DFT results

Co₂₆Pb [Fm3̄m, cubic] by DFT (LDA) => mean density of states in a window of roughly ±0.4 eV centred on EF 1.235 states/eV per atom, spin polarization P close to the Fermi level -55.24 %, maximum local spin moment 1.647 Bohr magnetons
Pt7Cu2 [P-31m] by SOGGA11 => mean density of states in a window of roughly ±0.4 eV centred on EF 1.178 states/eV per atom
Ca3Cu7Ga2 [C2/m], neutral Cu-on-Ga antisite, 36-atom cell by DFT (r2SCAN) => mean density of states in a window of roughly ±0.4 eV centred on EF 0.450 states/eV per atom
MnPtCu2 [I4/mmm], Ga substituting for Cu, 25% Ga by OFR2 => mean density of states in a window of roughly ±0.4 eV centred on EF 0.331 states/eV per atom, spin polarization P close to the Fermi level -10.93 %, total spin moment ms of the cell 8.211 Bohr magnetons, maximum local spin moment 3.800 Bohr magnetons